[DFT-HSE06] rhombohedral Ca2RuZn3 (space group R-3m): average DOS within approximately ±0.4 eV of the Fermi level = 0.397 states/eV per atom
[DFT-PBEsol] PbMgCd2Zn2Se6 (space group Cm): mean atomic volume = 26.0 Å3/atom
[DFT-HSE06] perovskite barium stannate: theoretical minimum direct energy gap = 2.950 eV; vs measured: smallest direct gap 3.5 eV (single crystal, onset of direct absorption, approximate, ellipsometry)
[rev-vdW-DF2] trigonal ReMoS3Te (space group P3m1): lowest ω_opt(Γ) (< 0 if imaginary) = 20.20 cm⁻¹
[DFT-PBEsol] rhombohedral SrBi2SnO6 (space group R3), at 4 GPa: static dielectric constant κ = 31.5
[DFT-PBEsol] Na2SnCd2Te4 (space group C2/m): lowest ω_opt(Γ) (< 0 if imaginary) = 27.66 cm⁻¹
[r2SCAN-L] orthorhombic CaMg2VO4 (space group Cmmm) (remark: not the ground state): net magnetic moment μ = 0.38 μB per atom
[DFT-HSE06] cubic Be3ZnSe4 (space group P-43m), at 5 GPa: lowest ω_opt(Γ) (< 0 if imaginary) = 103.9 cm⁻¹
[DFT-r2SCAN] monoclinic Sc2TeS2 (space group Cc): mean atomic volume = 23.7 Å3/atom
[r2SCAN-L] Ga2Al2N3P (space group P3m1), at 5 GPa: average DOS within approximately ±0.2 eV of the Fermi level = 0.053 states/eV per atom
[DFT-PBEsol] tetragonal CaPdPtGe2 (space group I-4m2) (remark: without LO-TO splitting): highest phonon wavenumber at q = 0 (without LO–TO splitting) = 238 cm⁻¹
[DFT-r2SCAN] orthorhombic In4GaAsSb4 (space group Imm2), +2.4% biaxial strain in the (001) plane, other dimensions held (remark: without LO-TO splitting): highest phonon wavenumber at q = 0 (without LO–TO splitting) = 197 cm⁻¹